Calculated properties

Crystal  System  Method  Remark  Nuclear quadrupole coupling constant C_Q of ¹⁷O [MHz]
amorphous InGaZnO$_4$ with a low mass density of 4.75 g cm⁻³  O atom (bonded to 2 Ga and 1 Zn; 3.84 Å from the defect) at an O vacancy (charge 0; the missing O was bonded to 1 In, 1 Ga and 1 Zn; nearest metals In at 1.7 Å, Ga at 1.7 Å, Zn at 2.4 Å, Ga at 3.0 Å and Zn at 3.7 Å)  LAK on r²SCAN geometries  such values missed their lab check; a learned potential made the glass  4.36